Sc2Al (space group P63/mmc), (10-10) surface, 16.8 Å film by DFT-PBEsol -> electronic DOS in a window of about ±0.2 eV centered on the Fermi energy 1.087 states/eV per atom
monoclinic TiSc$_{2}$SiO$_{7}$ (space group Cm), (010) facet, 8.7 Å film by rigid-ion Morse (force field) -> E$_{surf}$ 1.5 J/m²